Calculated properties

Within r²SCAN, the (100) surface of Li2Ba4SrGa2P4H2S2 (space group P21/c) is found to have an E_vac − E_VBM of 3.69 eV.
Within r²SCAN, the (001) facet of Ir3GdO6 (space group C2/m, monoclinic) is found to have an E_vac − E_VBM of 1.90 eV.
Within r²SCAN, the (110) facet of Ta2Ti2O9 (space group Pmmn, orthorhombic) is found to have an E_vac − E_VBM of 7.41 eV.
Within r2SCAN+rVV10, the (111) surface of Ba2AuP (space group Cmcm) is found to have an E_vac − E_VBM of 2.55 eV.
Within r2SCAN+rVV10, the (10-10) facet of wurtzite cadmium selenide is found to have an E_vac − E_VBM of 5.97 eV. Measurements on CdSe (P63mc) find an ionisation energy of 6.65 eV.
Within r²SCAN, the (11-20) surface of BeAlAsTe (space group P63mc) is found to have an E_vac − E_VBM of 5.63 eV.
Within r2SCAN+rVV10, the (110) facet of FeSeS (space group Pmn21, orthorhombic) (no spin) is found to have an E_vac − E_VBM of 4.93 eV.
The (11-20) facet of InMg4AsSe4 (space group R3m, rhombohedral) was studied in r²SCAN, where its E_vac − E_VBM equals 5.58 eV.
The (310) surface of La2SiP2O2 (space group Ibam) was studied in r²SCAN, where its E_vac − E_VBM equals 4.01 eV.
The (010) facet of Be2HgTe3 (space group Imm2, orthorhombic) was studied in r²SCAN, where its E_vac − E_VBM equals 5.45 eV.
The (001) facet of FeSbO3 (space group Pnma, orthorhombic) was studied in r2SCAN+U, where its E_vac − E_VBM equals 5.51 eV.
The (130) facet of Sc2CdO4 (space group Cmcm, orthorhombic) was studied in r²SCAN, where its E_vac − E_VBM equals 5.38 eV.
The (110) facet of Cu2Cs2GeSe4 (space group Ibam, orthorhombic) was studied in r²SCAN, where its E_vac − E_VBM equals 3.77 eV.
The (010) facet of Pt8Y8O27 (space group Pmm2, orthorhombic) was studied in r²SCAN, where its E_vac − E_VBM equals 4.66 eV.
The (10-11) facet of Sn6Tl6ZnRb6 (space group R-3, rhombohedral) was studied in r²SCAN, where its E_vac − E_VBM equals 2.08 eV.
Within r²SCAN, the (010) facet of InZnSbTe (space group Pca21, orthorhombic) is found to have an E_vac − E_VBM of 5.09 eV.
Within r²SCAN, the (100) facet of TiGeO4 (space group Cmmm, orthorhombic) is found to have an E_vac − E_VBM of 7.82 eV.
The (010) facet of VTiZnLiN4 (space group Pc, monoclinic) was studied in r²SCAN, where its E_vac − E_VBM equals 4.36 eV.
The (001) facet of Be2Ge5N8 (space group Pnma, orthorhombic) was studied in r²SCAN, where its E_vac − E_VBM equals 5.85 eV.
Within r2SCAN+rVV10, the (100) facet of Cd3RbCsTe4 (space group Ima2, orthorhombic) is found to have an E_vac − E_VBM of 3.18 eV.
The (101) surface of La3RuON4 (space group P4/mbm) was studied in r2SCAN+rVV10, where its E_vac − E_VBM equals 2.08 eV.
The (10-11) facet of KCsSb (space group R-3m, rhombohedral) was studied in r²SCAN, where its E_vac − E_VBM equals 1.72 eV.
The (211) facet of TiPbBa2O6 (space group Fm-3m, cubic) was studied in r²SCAN, where its E_vac − E_VBM equals 5.33 eV.
The (100) surface of BeCd2ZnAs8 (space group C222) was studied in r2SCAN+rVV10, where its E_vac − E_VBM equals 5.09 eV.